Crystal; Space group; Functional; Remark; Energy of mixing from Mg4STe3 and Hg4STe3 in the R3m structure [meV/atom]
MgHg7S2Te6; Pm, No. 6; GGA-PBEsol; doubtful: the cell and its end members may not have kept one structure; -22.87